Simulation summary

Cr<sub>8</sub>O<sub>21</sub> (space group #2) by DFT-HSE06 => theoretical least direct gap 2.59 eV